First-principles data

Calculations on monoclinic (P21/c) HfO2 with Ce on 6.25% of the cation sites (clamped to the polar phase's (001) plane at +3% biaxial strain, in its own lowest orientation, one quasi-random Hf30Ce2O64 cell) with r2SCAN (remark: not checked against measurements) yield a mean static permittivity (at fixed strain) of 19.2, a static permittivity normal to the film (at fixed strain, with its long axis in the film's plane and its twofold axis in the film's plane) of 21.1, a mean optical permittivity of 4.66, a lowest principal static permittivity (at fixed strain) of 16.4, a middle principal static permittivity (at fixed strain) of 19.9 and a highest principal static permittivity (at fixed strain) of 21.2.